DFT results

With PBEsol, we obtain for the (10-10) surface plane of Mn2Ge [P-62m] (22.3 Å thick layer) an electronic density of states near the Fermi level (within about 0.2 eV) of 0.690 states/eV per atom, a degree of spin polarisation around EF of -6.46 % and a maximum local spin moment of 3.223 Bohr magnetons.

Calculations on the (11-20) surface plane of V3CoNi2Si3 [P3m1] (5.6 Å thick layer) with r2SCAN yield an electronic density of states near the Fermi level (within about 0.2 eV) of 0.843 states/eV per atom.

With TPSS, we obtain for neutral V_Ti (site 1 of 2) in TiMoC [R3m] (24 atoms per supercell) an electronic density of states near the Fermi level (within about 0.4 eV) of 0.719 states/eV per atom.

Calculations on Rh3Ni [Pm-3m] with LDA yield an electronic density of states near the Fermi level (within about 0.2 eV) of 1.679 states/eV per atom, a degree of spin polarisation around EF of 1.94 % and a maximum local spin moment of 0.676 Bohr magnetons.